1. diffusion of the pair of substitutional As and a vacancy on Si sites along the coincidence interface of tetragonal MoSi2(110) with Ti-terminated TiN(111), matched at 4:9 surface cells, rotated by 0.1°, TiN strained by 0.9% and 0.6%: RPBE (remark: the same calculation in r2SCAN missed its lab check; an idealized interface) defect formation energy at the boundary minus that of the same defect in bulk MoSi2 -1.15 eV